Computed values

According to PBEsol ΔSCF on HSE06 geometries, an added Al atom (bonded to 5 O at 1.81 to 2.06 Å; 1.3 Å into the monoclinic HfO2 from the interface) at an O vacancy with 2 Al in place of 2 Hf beside it (charge 0; 1.3 Å into the monoclinic HfO2 from the interface) in a stack of monoclinic HfO2(001) on amorphous SiO2 (remark: atoms' shifts narrowly missed their lab check; one small model of the interface) has a core-level Al 2p binding energy (from the valence band maximum of monoclinic HfO2, calibrated to one measured line) of 73.21 eV.

At the r2SCAN ΔSCF level, an Al atom (bonded to 5 O at 1.79 to 2.01 Å and 1 Cl at 2.49 Å; bonded to the added Cl; 3.5 Å into the amorphous Al2O3 from the electrode's outer plane) at interstitial Cl (2.2 Å into the amorphous Al2O3 from the electrode's outer plane) in a stack of amorphous Al2O3 film with Mo(110) top and bottom electrodes and 6.2 × 10¹⁴ cm⁻² of extra oxygen (remark: atoms' shifts narrowly missed their lab check; one small model of the interface; the stack has a lower, rebuilt form; includes a wider rearrangement of the stack; the oxide's binding energies are probably too high) shows a core-level Al 2p binding energy (from the Fermi level, calibrated to one measured line) of 75.38 eV.

According to PBEsol ΔSCF on r2SCAN geometries, an added Al atom (bonded to 4 O at 1.72 to 1.83 Å; 3.0 Å into the amorphous SiO2 from the electrode's outer plane) at Al on Si's site (3.0 Å into the amorphous SiO2 from the electrode's outer plane) in a stack of amorphous SiO2 film with W(110) top and bottom electrodes and 1.8 × 10¹⁴ cm⁻² of extra oxygen (remark: atoms' shifts narrowly missed their lab check; one small model of the interface; the stack has a lower, rebuilt form; includes a wider rearrangement of the stack; the oxide's binding energies are probably too high) has a core-level Al 2p binding energy (from the Fermi level, calibrated to one measured line) of 74.99 eV.

At the PBEsol ΔSCF on r2SCAN geometries level, an Al atom (bonded to 4 O at 1.83 to 1.92 Å and 1 W at 3.22 Å; 2.0 Å from the defect's centre; 2.8 Å into the amorphous Al2O3 from the electrode's outer plane) at an O vacancy (1.4 Å outside the electrode's outer plane) in a stack of amorphous Al2O3 film with W(110) top and bottom electrodes and 6.2 × 10¹⁴ cm⁻² of extra oxygen (remark: atoms' shifts narrowly missed their lab check; one small model of the interface; the stack has a lower, rebuilt form; the oxide's binding energies are probably too high) shows a core-level Al 2p binding energy (from the Fermi level, calibrated to one measured line) of 74.61 eV.